Simulation summary

| formula | space group | system | theory | result |
|---|---|---|---|---|
| TiNb3Ru8Al4 | R-3m | - | PET-OMat-S (machine-learned potential) | minimum optical phonon frequency ω_min at the Γ point (imaginary modes negative) 75.88 cm⁻¹ |
| Ta2TiNbV2C4 | Pm | - | MACE-MPA-0 (machine-learned potential) | minimum optical phonon frequency ω_min at the Γ point (imaginary modes negative) 113.8 cm⁻¹ |
| C15 ScAl2 | Fd-3m | - | PET-MAD-S 1.6 (machine-learned potential) | minimum optical phonon frequency ω_min at the Γ point (imaginary modes negative) 195.4 cm⁻¹ |
| ordered In0.5Ga0.5S0.5Se0.5 | P-6m2, #187 | - | PBE+D3(BJ) | minimum optical phonon frequency ω_min at the Γ point (imaginary modes negative) 19.73 cm⁻¹ |
| ordered Ge0.375Si0.625 | Amm2, #38 | -2.4% [010] uniaxial strain, lateral dimensions fixed | r2SCAN meta-GGA | minimum optical phonon frequency ω_min at the Γ point (imaginary modes negative) 78.27 cm⁻¹ |
| ordered K0.5Na0.5TaS3 | P4/mmm, #123 | - | SevenNet-l3i5 (machine-learned potential) | minimum optical phonon frequency ω_min at the Γ point (imaginary modes negative) -74.27 cm⁻¹ |
| ordered In0.75Ga0.25P0.25Sb0.75 | Pmm2, #25 | (001) biaxial strain, ε = +1.5% | GGA-PBEsol | minimum optical phonon frequency ω_min at the Γ point (imaginary modes negative) 35.89 cm⁻¹ |
| tungsten titanium oxide (WTiO4) | Cmmm, #65 | - | GGA-PBE | minimum optical phonon frequency ω_min at the Γ point (imaginary modes negative) 138.3 cm⁻¹ |
| NiIrGeSi | Pm, #6 | - | PET-OMat-S (machine-learned potential) | minimum optical phonon frequency ω_min at the Γ point (imaginary modes negative) 82.10 cm⁻¹ |
| gold vanadium oxide (AuVO2) | R-3m, #166 | - | MACE-MPA-0 (machine-learned potential) | minimum optical phonon frequency ω_min at the Γ point (imaginary modes negative) 25.66 cm⁻¹ |
| mercury bismuth aluminum telluride (HgBiAlTe4) | I-4, #82 | - | PET-OMAD-S (machine-learned potential) | minimum optical phonon frequency ω_min at the Γ point (imaginary modes negative) 28.84 cm⁻¹ |
| chalcopyrite AgInS2 | I-42d | - | MACE-MPA-0+D3(BJ) (machine-learned potential) | minimum optical phonon frequency ω_min at the Γ point (imaginary modes negative) 32.65 cm⁻¹ |
| LuSiGeNbO8 | I-4m2, #119 | at a pressure of 4 GPa | GGA-PBE | minimum optical phonon frequency ω_min at the Γ point (imaginary modes negative) 92.31 cm⁻¹; ⟨ε∞⟩ 4.659; direction-averaged n(0) 2.158; double refraction (ne − no) 0.088 |
| ZrZn2SiO6 | R3, #146 | - | MACE-MPA-0 (machine-learned potential) | minimum optical phonon frequency ω_min at the Γ point (imaginary modes negative) 65.25 cm⁻¹ |
| BiSbSe3 | R3m | - | DFT-LDA | minimum optical phonon frequency ω_min at the Γ point (imaginary modes negative) 52.74 cm⁻¹ |
| ordered In0.25Ga0.75As0.5Sb0.5 | P3m1, #156 | - | r2SCAN meta-GGA | minimum optical phonon frequency ω_min at the Γ point (imaginary modes negative) 32.86 cm⁻¹ |
| B3 aluminium phosphide | - | [110]–[001] shear strain: +3.38% | DFT-LDA | minimum optical phonon frequency ω_min at the Γ point (imaginary modes negative) 436.1 cm⁻¹ |
| CaPb3I8 | - | sheet | RPBE | minimum optical phonon frequency ω_min at the Γ point (imaginary modes negative) 24.97 cm⁻¹ |
| ordered Ta0.5Nb0.5C | P-6m2, #187 | - | PET-OMAD-S (machine-learned potential) | minimum optical phonon frequency ω_min at the Γ point (imaginary modes negative) 148.7 cm⁻¹ |
| Pb2OS | P-4m2, #115 | - | rVV10 | minimum optical phonon frequency ω_min at the Γ point (imaginary modes negative) -123.0 cm⁻¹ |
| Ca2PI | R-3m, #166 | +2.4% [11-20] uniaxial strain, lateral dimensions fixed | GGA-PBE | minimum optical phonon frequency ω_min at the Γ point (imaginary modes negative) 54.27 cm⁻¹; ⟨ε∞⟩ 5.856; direction-averaged n(0) 2.420 |
| R8 elemental silicon | - | -0.5% strain applied along the [0001] axis | Stillinger-Weber (force field) | minimum optical phonon frequency ω_min at the Γ point (imaginary modes negative) 124.3 cm⁻¹ |
| YRu2Si2 | I4/mmm | - | PET-OMat-S (machine-learned potential) | minimum optical phonon frequency ω_min at the Γ point (imaginary modes negative) 135.5 cm⁻¹ |
| Zn2HgSeTe2 | P3m1, #156 | - | Stillinger-Weber (force field) | minimum optical phonon frequency ω_min at the Γ point (imaginary modes negative) 44.89 cm⁻¹ |